When Si–N bond cleavage by H2O, aided by H2PO4⁻(aq), in the Si(NH2)2(OH)-NHSiH3 cluster model of silicon nitride (3 extra explicit H2O, [etchant] = 1 M, associative pathway) is calculated with ωB97M-V/C-PCM//B3LYP-D4 (remark: this method missed its lab check; the change with temperature is unreliable; probably overstates the barrier, as another protonated group would leave first; ωB97M-V's Si-N barriers are far below those from measured etch rates), the log10(k_Eyring/s⁻¹) per bond at 80 °C with 1 mol/L etchant is 4.9 and the log10(k_Eyring/s⁻¹) per bond at 160 °C with 1 mol/L etchant is 4.7.
We ran ωB97M-V/C-PCM//B3LYP-D4 on Si-N bond scission by aqueous HF in Si(NH2)3-N(SiH3)2 (a model cluster for Si3N4) (3 extra explicit H2O, [etchant] = 1 M, associative pathway) (remark: this method missed its lab check; the change with temperature is unreliable; probably overstates the barrier, as another protonated group would leave first; ωB97M-V's Si-N barriers are far below those from measured etch rates) and found that its log10(k_Eyring/s⁻¹) per bond at 80 °C with 1 mol/L etchant is 1.2.
When the aqueous cleavage of the Sn-O bond of Sn(OH)3-OSn(OH)2CH3 (a cluster model of a tin-oxo resist) by acid hydrolysis with H3O⁺ (3 more waters included explicitly, 1 mol dm⁻³ etchant, proceeds by hydrolysis) is calculated with LC-ωPBE-D3(BJ)/SMD//B3LYP-D4 (remark: this method missed its lab check; the change with temperature is unreliable; the metal has fewer neighbors than in many solids, so may react far more easily than its film; the metal may hold too few waters; ωB97M-V's barriers on metals are below measured ones; forms with a further bridge, which can be much lower, were left out), the log10(k_Eyring/s⁻¹) per bond at 80 °C with 1 mol/L etchant is 4.2 and the log10(k_Eyring/s⁻¹) per bond at 160 °C with 1 mol/L etchant is 5.8.
When the aqueous cleavage of the Sn-O bond of Sn(OH)3-OZn(OH)(H2O)2 (a cluster model of an oxide of In, Ga, Zn or Sn, such as IGZO or ITO) by F⁻ (pathway with the entering group first bound to the metal, at 1 M etchant with 3 more explicit waters) is calculated with ωB97M-V/C-PCM//B3LYP-D4 (remark: this method missed its lab check; the change with temperature is unreliable; the metal has fewer neighbors than in many solids, so may react far more easily than its film; the metal may hold too few waters; ωB97M-V's barriers on metals are below measured ones; forms with a further bridge, which can be much lower, were left out), the log10(k_Eyring/s⁻¹) per bond at 80 °C with 1 mol/L etchant is 5.2.
We ran PBE0-D3(BJ)/SMD//B3LYP-D4 on the breaking of the Si-Ge bond in a cluster model of SiGe, Si(GeH3)3-GeH3, on reaction with F⁻ in the aqueous phase (3 extra explicit H2O, [etchant] = 1 M, associative pathway) (remark: this method missed its lab check; the change with temperature is unreliable; ωB97M-V's barriers for Ge and SiGe are far above those from measured etch rates) and found that its log10(k_Eyring/s⁻¹) per bond at 80 °C with 1 mol/L etchant is -6.3.
We ran LC-ωPBE-D3(BJ)/SMD//B3LYP-D4 on the cleavage of the Si–O bond in Si(OH)F2-OH by aqueous HF (3 extra explicit H2O, [etchant] = 1 M, associative pathway) (remark: this method missed its lab check; the change with temperature is unreliable) and found that its log10(k_Eyring/s⁻¹) per bond at 80 °C with 1 mol/L etchant is 6.3.
When Si–H bond cleavage by H2O in the SiH2(GeH3)–H cluster model of SiGe in aqueous solution (3 additional explicit water molecules, pure water, direct pathway without an adduct) is calculated with PBE0-D3(BJ)/SMD//B3LYP-D4 (remark: this method missed its lab check; the change with temperature is unreliable), the lg(k/s⁻¹) per bond from Eyring theory in pure H2O at 80 °C is -6.2 and the lg(k/s⁻¹) per bond from Eyring theory in pure H2O at 160 °C is -4.3.
When the cleavage of the Al–N bond by aqueous H2PO4⁻ in the Al(OH)2(H2O)-NHAl(OH)2(H2O) cluster model of AlN (pathway with the entering group first bound to the metal, at 1 M etchant with 3 more explicit waters) is calculated with PBE0-D3(BJ)/SMD//B3LYP-D4 (remark: this method missed its lab check; the change with temperature is unreliable; the metal has fewer neighbors than in many solids, so may react far more easily than its film; the metal may hold too few waters; ωB97M-V's barriers on metals are below measured ones; forms with a further bridge, which can be much lower, were left out), the log10(k_Eyring/s⁻¹) per bond at 80 °C with 1 mol/L etchant is 6.4 and the log10(k_Eyring/s⁻¹) per bond at 160 °C with 1 mol/L etchant is 7.6.
When aqueous-phase HF2⁻ attack cleaving the Si–O linkage of a Si(OH)3-OAs(OH)2 cluster representing arsenic-doped oxide (3 extra explicit H2O, [etchant] = 1 M, associative pathway) is calculated with PBE0-D3(BJ)/SMD//B3LYP-D4 (remark: this method missed its lab check; the change with temperature is unreliable), the log10(k_Eyring/s⁻¹) per bond at 80 °C with 1 mol/L etchant is 3.6.
We ran PBE0-D3(BJ)/SMD//B3LYP-D4 on N(CH3)4⁺-assisted Si–O cleavage by aqueous OH⁻ in the Si(OH)2F-OSiH3 model of SiO2 (3 more waters included explicitly, 1 mol dm⁻³ etchant with its components already associated, proceeds associatively) (remark: this method missed its lab check; the change with temperature is unreliable) and found that its decadic logarithm of the Eyring–Polanyi rate per bond in s⁻¹ at 80 °C with the pre-formed etchant complex at 1 mol dm⁻³ is 4.4.
We ran PBE0-D3(BJ)/SMD//B3LYP-D4 on the aqueous cleavage of the Si-Cl bond of Si(SiH3)3-Cl (a cluster model of silicon after a halogen's etch) by water (3 further explicit waters, in pure water, associative path) (remark: this method missed its lab check; the change with temperature is unreliable) and found that its lg(k/s⁻¹) per bond from Eyring theory in pure H2O at 80 °C is 7.4 and its lg(k/s⁻¹) per bond from Eyring theory in pure H2O at 160 °C is 7.0.
We ran PBE0-D3(BJ)/SMD//B3LYP-D4 on the aqueous reaction Si(OH)3-NHSiH3 + H2PO4⁻ (Si–N scission, SiN_x cluster model) (3 extra explicit H2O, [etchant] = 1 M, associative pathway) (remark: this method missed its lab check; the change with temperature is unreliable; ωB97M-V's Si-N barriers are far below those from measured etch rates) and found that its log10(k_Eyring/s⁻¹) per bond at 80 °C with 1 mol/L etchant is 2.6 and its log10(k_Eyring/s⁻¹) per bond at 160 °C with 1 mol/L etchant is 2.6.
We ran r²SCAN-D4/SMD//B3LYP-D4 on the aqueous cleavage of the Ge-N bond of Ge(OH)3-NHGeH3 (a cluster model of germanium oxynitride) by F⁻ (3 further explicit waters, etchant at 1 mol/L, associative path) (remark: this method missed its lab check; the change with temperature is unreliable) and found that its log10(k_Eyring/s⁻¹) per bond at 80 °C with 1 mol/L etchant is 6.3.
When the aqueous cleavage of the Ge-Ge bond of Ge(GeH3)(OH)2-GeH3 (a cluster model of germanium) by F⁻ with NH4⁺ (3 further explicit waters, etchant at 1 mol/L, its parts already together, associative path) is calculated with ωB97M-V/C-PCM//B3LYP-D4 (remark: this method missed its lab check; the change with temperature is unreliable; ωB97M-V's barriers for Ge and SiGe are far above those from measured etch rates), the decadic logarithm of the Eyring–Polanyi rate per bond in s⁻¹ at 80 °C with the pre-formed etchant complex at 1 mol dm⁻³ is -5.4.
When the breaking of the boron–oxygen bond of B(OH)2–OSi(OH)3, a molecular model of borosilicate glass, by solvent water with the aid of H2SO4 (3 more waters included explicitly, 1 mol dm⁻³ etchant with its components already associated, proceeds associatively) is calculated with LC-ωPBE-D3(BJ)/SMD//B3LYP-D4 (remark: this method missed its lab check; the change with temperature is unreliable), the decadic logarithm of the Eyring–Polanyi rate per bond in s⁻¹ at 80 °C with the pre-formed etchant complex at 1 mol dm⁻³ is 3.1 and the decadic logarithm of the Eyring–Polanyi rate per bond in s⁻¹ at 160 °C with the pre-formed etchant complex at 1 mol dm⁻³ is 2.9.
When the reaction in water in which HO2⁻ retains its O–O bond while cleaving the Si–O bond of a Si(OSiH3)2(OH)-OSiH3 cluster used to model SiO2 (3 extra explicit H2O, [etchant] = 1 M, associative pathway) is calculated with LC-ωPBE-D3(BJ)/SMD//B3LYP-D4 (remark: this method missed its lab check; the change with temperature is unreliable), the log10(k_Eyring/s⁻¹) per bond at 80 °C with 1 mol/L etchant is 2.1.
When Al–O bond cleavage in the aluminum silicate cluster model Al(OH)2(H2O)–OSi(OH)3 by HF with H3O⁺ in aqueous solution (1 M pre-complexed etchant, +3 explicit H2O, new metal-ligand bond forms first) is calculated with ωB97M-V/C-PCM//B3LYP-D4 (remark: this method missed its lab check; the change with temperature is unreliable; the metal has fewer neighbors than in many solids, so may react far more easily than its film; the metal may hold too few waters; ωB97M-V's barriers on metals are below measured ones; forms with a further bridge, which can be much lower, were left out), the decadic logarithm of the Eyring–Polanyi rate per bond in s⁻¹ at 80 °C with the pre-formed etchant complex at 1 mol dm⁻³ is -0.9.
We ran DLPNO-CCSD(T)/CBS//B3LYP-D4 plus ωB97M-V/SMD solvation on the aqueous-phase scission of the Si-O linkage by HF in the Si(OSiH3)2(CH3)-OSiH3 cluster representing a low-κ SiCOH dielectric (3 extra explicit H2O, [etchant] = 1 M, associative pathway) (remark: this method missed its lab check; the change with temperature is unreliable) and found that its log10(k_Eyring/s⁻¹) per bond at 80 °C with 1 mol/L etchant is -1.7.
When the aqueous cleavage of the Ge-Te bond of GeH2(OH)-TeGeH3 (a cluster model of GeTe) by acid hydrolysis with H3O⁺ (3 further explicit waters, etchant at 1 mol/L, direct path with no adduct) is calculated with r²SCAN-D4/SMD//B3LYP-D4 (remark: this method missed its lab check; the change with temperature is unreliable; probably too high, as the hydronium must stay beside the bond), the log10(k_Eyring/s⁻¹) per bond at 80 °C with 1 mol/L etchant is -3.1 and the log10(k_Eyring/s⁻¹) per bond at 160 °C with 1 mol/L etchant is -1.8.
We ran ωB97M-V/C-PCM//B3LYP-D4 on the aqueous cleavage of the Sn-O bond of Sn(OH)3-OSn(OH)3 (a cluster model of SnO2) by OH⁻ (no further explicit waters, etchant at 1 mol/L, hydrolysis) (remark: this method missed its lab check; the change with temperature is unreliable; the metal has fewer neighbors than in many solids, so may react far more easily than its film; the metal may hold too few waters; with so few waters the separated reactants lie too high, so the etchant seems too reactive; ωB97M-V's barriers on metals are below measured ones; forms with a further bridge, which can be much lower, were left out) and found that its log10(k_Eyring/s⁻¹) per bond at 80 °C with 1 mol/L etchant is -3.9.
We ran LC-ωPBE-D3(BJ)/SMD//B3LYP-D4 on Si–Si bond breaking by HF attack on Si(SiH3)F2-SiH3 in water (cluster model for Si) (6 extra explicit H2O, [etchant] = 1 M, associative pathway) (remark: this method missed its lab check; the change with temperature is unreliable; B3LYP-D4 and ωB97M-V disagree, so the saddle may be misplaced) and found that its log10(k_Eyring/s⁻¹) per bond at 80 °C with 1 mol/L etchant is -3.1.
When the aqueous cleavage of the Si-O bond of Si(OH)2-O in the ring Si(OH)2O(SiH2O)4 (a cluster model of SiO2) by acid hydrolysis with H3O⁺ (3 extra explicit H2O, [etchant] = 1 M, associative pathway) is calculated with r²SCAN-D4/SMD//B3LYP-D4 (remark: this method missed its lab check; the change with temperature is unreliable; probably too high, as the hydronium must stay beside the bond), the log10(k_Eyring/s⁻¹) per bond at 80 °C with 1 mol/L etchant is -1.1 and the log10(k_Eyring/s⁻¹) per bond at 160 °C with 1 mol/L etchant is -0.6.
When the aqueous cleavage of the Ge-F bond of Ge(OH)3-F by H3PO4 (3 further explicit waters, etchant at 1 mol/L, associative path) is calculated with LC-ωPBE-D3(BJ)/SMD//B3LYP-D4 (remark: this method missed its lab check; the change with temperature is unreliable), the log10(k_Eyring/s⁻¹) per bond at 80 °C with 1 mol/L etchant is 5.3 and the log10(k_Eyring/s⁻¹) per bond at 160 °C with 1 mol/L etchant is 4.6.
When the acid-hydrolytic rupture of the Si–N linkage of SiF3-N(SiH3)2 (a molecular model of silicon nitride) by H3O⁺ in aqueous media (3 extra explicit H2O, [etchant] = 1 M, associative pathway) is calculated with PBE0-D3(BJ)/SMD//B3LYP-D4 (remark: this method missed its lab check; the change with temperature is unreliable; ωB97M-V's Si-N barriers are far below those from measured etch rates), the log10(k_Eyring/s⁻¹) per bond at 80 °C with 1 mol/L etchant is 1.1 and the log10(k_Eyring/s⁻¹) per bond at 160 °C with 1 mol/L etchant is 1.1.
When the aqueous reaction of water with the SiO2 model cluster Si(OSiH3)3-OH that breaks the Si–O bond (in neat water with 3 additional explicit waters, associative route) is calculated with LC-ωPBE-D3(BJ)/SMD//B3LYP-D4 (remark: this method missed its lab check; the change with temperature is unreliable), the lg(k/s⁻¹) per bond from Eyring theory in pure H2O at 80 °C is -0.7 and the lg(k/s⁻¹) per bond from Eyring theory in pure H2O at 160 °C is 0.0.
We ran DLPNO-CCSD(T)/CBS//B3LYP-D4 plus ωB97M-V/SMD solvation on aqueous Al-O scission with H2O2 as the etching species (no O-O cleavage, Al(OH)2(H2O)-OAl(OH)2(H2O) cluster for Al2O3) (pathway with the entering group first bound to the metal, at 1 M etchant with 3 more explicit waters) (remark: this method missed its lab check; the change with temperature is unreliable; the metal has fewer neighbors than in many solids, so may react far more easily than its film; the metal may hold too few waters; ωB97M-V's barriers on metals are below measured ones; forms with a further bridge, which can be much lower, were left out) and found that its log10(k_Eyring/s⁻¹) per bond at 80 °C with 1 mol/L etchant is 1.6.
When the breaking of the Mo-O bond in a cluster model of MoO3, MoO2(OH)-OMoO2OH, on reaction with Cl⁻ in the aqueous phase (pathway with the entering group first bound to the metal, at 1 M etchant with 3 more explicit waters) is calculated with LC-ωPBE-D3(BJ)/SMD//B3LYP-D4 (remark: this method missed its lab check; the change with temperature is unreliable; the metal has fewer neighbors than in many solids, so may react far more easily than its film; the metal may hold too few waters; ωB97M-V's barriers on metals are below measured ones; forms with a further bridge, which can be much lower, were left out), the log10(k_Eyring/s⁻¹) per bond at 80 °C with 1 mol/L etchant is 7.6.
We ran ωB97M-V/C-PCM//B3LYP-D4 on the aqueous cleavage of the Si-N bond of SiH(NH2)2-NHSiH3 (a cluster model of hydrogen-rich nitride or polysilazane) by water (helped by H3PO4) (3 further explicit waters, etchant at 1 mol/L, associative path) (remark: this method missed its lab check; the change with temperature is unreliable; probably overstates the barrier, as another protonated group would leave first; ωB97M-V's Si-N barriers are far below those from measured etch rates) and found that its log10(k_Eyring/s⁻¹) per bond at 80 °C with 1 mol/L etchant is 0.8 and its log10(k_Eyring/s⁻¹) per bond at 160 °C with 1 mol/L etchant is 3.0.
When the aqueous hydrolysis of the silicon model compound Si(OH)F2-SiH3 at the Si-Si bond (in neat water with 3 additional explicit waters, associative route) is calculated with ωB97M-V/C-PCM//B3LYP-D4 (remark: this method missed its lab check; the change with temperature is unreliable), the lg(k/s⁻¹) per bond from Eyring theory in pure H2O at 80 °C is -4.0 and the lg(k/s⁻¹) per bond from Eyring theory in pure H2O at 160 °C is -2.4.
We ran r²SCAN-D4/SMD//B3LYP-D4 on aqueous Nb-O scission with H2O2 as the etching species (no O-O cleavage, NbO(OH)2-ONbO(OH)2 cluster for Nb2O5) (pathway with the entering group first bound to the metal, at 1 M etchant with 3 more explicit waters) (remark: this method missed its lab check; the change with temperature is unreliable; the metal has fewer neighbors than in many solids, so may react far more easily than its film; the metal may hold too few waters; ωB97M-V's barriers on metals are below measured ones; forms with a further bridge, which can be much lower, were left out) and found that its log10(k_Eyring/s⁻¹) per bond at 80 °C with 1 mol/L etchant is 11.3.
When water attack on SiH(SiH3)2-H (a cluster analogue of silicon) with Si–H bond rupture in aqueous media (in neat water with 4 additional explicit waters, associative route) is calculated with PBE0-D3(BJ)/SMD//B3LYP-D4 (remark: this method missed its lab check; the change with temperature is unreliable), the lg(k/s⁻¹) per bond from Eyring theory in pure H2O at 80 °C is -5.2 and the lg(k/s⁻¹) per bond from Eyring theory in pure H2O at 160 °C is -3.6.
We ran DLPNO-CCSD(T)/CBS//B3LYP-D4 plus ωB97M-V/SMD solvation on the aqueous cleavage of the B-F bond of [B(OH)F2-F]⁻ by OH⁻ (3 further explicit waters, etchant at 1 mol/L, dissociative path) (remark: this method missed its lab check; the change with temperature is unreliable; continuum solvation is poor at so high a charge) and found that its log10(k_Eyring/s⁻¹) per bond at 80 °C with 1 mol/L etchant is -2.2.